Calculated properties

Q: What does B3LYP-D4/C-PCM with no outer waters give for aqueous-phase [Pb(NH3)4(H2O)]2+ (roughly square pyramidal, singlet)?
A: The shortest bond length from Pb to ammonia is 2.477 Å, the longest bond length from Pb to ammonia is 2.674 Å and the bond length from Pb to water is 2.886 Å.